Formula & Symmetry & System & Theory & Average nearest-neighbor distance [angstrom] & Film thickness t from the outermost nuclear positions [angstrom] & Closest atom–atom distance [angstrom] \\
\hline
orthorhombic BaScAuS$_{3}$ (110) surface & Cmcm, No. 63 & 7.6 Å slab & DFT (PBEsol) & 2.510 & 7.011 & 2.298 \\